Calculated properties

Ir(CH2CHCH2)(CO)3* → Ir(CH2CHCH2)(CO)2* + CO* on Ir(111) precovered with 7.4 O atoms/nm², 1.61 nm² surface supercell by rev-vdW-DF2 (remark: this method missed its lab check on clean surfaces' barriers; a ligand is bound by another atom than usual; an adsorbed state may be short-lived) => activation barrier from the adsorbed reactant 0.07 eV
SiHCl3* → SiCl3* + H* step on CoSi2(111) with Si termination and 4.0 Cp per nm² preadsorbed, 1.49 nm² surface supercell by r2SCAN+rVV10//rev-vdW-DF2 (remark: the same calculation in rev-vdW-DF2 missed its lab check on clean surfaces' barriers; the layer has a lower arrangement that the search missed; the barrier may be too low, as DFT didn't follow the whole path) => activation barrier from the adsorbed reactant 1.73 eV, energy of the transition state relative to the gas-phase reactant 1.26 eV
CH3OH* → CH3* + OH* on Rh(211) precovered with 5.6 Cl atoms/nm², 1.07 nm² surface supercell by rev-vdW-DF2 (remark: this method missed its lab check on clean surfaces' barriers) => activation barrier from the adsorbed reactant 1.88 eV, reverse activation barrier from the separately adsorbed products 1.66 eV, energy of the transition state relative to the gas-phase reactant 1.14 eV, energy of the transition state less that on the clean surface, both relative to the gas 0.59 eV
MoO2F2* dissociation to MoOF2* + O* on O/Mo(110) with an initial coverage of 10.7 O atoms/nm², 1.12 nm² surface supercell by rev-vdW-DF2 (remark: this method missed its lab check on clean surfaces' barriers; the layer rearranges into a higher form than its reference, and a lower one may exist; the layer has a lower arrangement that the search missed; the barrier may be far too high, as the path may not begin at the reactant's lowest pose) => activation barrier from the adsorbed reactant 0.95 eV
the reaction CH3CH2OH* → CH2CH2OH* + H* on Ru(0001) precovered with 1.9 chd per nm², 1.59 nm² cell, chd: 1,3-cyclohexadiene by rev-vdW-DF2 (remark: this method missed its lab check on clean surfaces' barriers) => activation barrier from the adsorbed reactant 0.76 eV, reverse activation barrier from the separately adsorbed products 0.90 eV
reaction AlH(iPr-amd)* → Al(iPr-amd)* + H* on Al-terminated Ni2Al3(10-11), iPr-amd: N,N'-diisopropylacetamidinate by rev-vdW-DF2 (remark: this method missed its lab check) => activation barrier from the adsorbed reactant 0.82 eV
the reaction SiHCl2* → SiCl2* + H* on Ni/Si-terminated NiSi(010) (axes b < a < c) by r2SCAN+rVV10//rev-vdW-DF2 (remark: the same calculation in rev-vdW-DF2 missed its lab check) => activation barrier from the adsorbed reactant 0.47 eV
the reaction Zr(CH3)Cp2Cl* → ZrCp2Cl* + CH3* on Al-terminated D023-ZrAl3(110) by optB88-vdW//rev-vdW-DF2 (remark: the same calculation in rev-vdW-DF2 missed its lab check; only an estimate, as no saddle converged) => activation barrier from the adsorbed reactant 0.62 eV
AlH2Cl* → AlHCl* + H* on the Al-terminated NiAl(100) surface by optB88-vdW//rev-vdW-DF2 (remark: the same calculation in rev-vdW-DF2 missed its lab check) => activation barrier from the adsorbed reactant 0.40 eV, energy of the transition state relative to the gas-phase reactant -2.24 eV
reaction HfCpNCl2* → HfCpCl2* + N* on Hf/N-terminated HfN(100) by RPBE//rev-vdW-DF2 (remark: the saddle has no imaginary mode on a rigid slab) => activation barrier from the adsorbed reactant 2.04 eV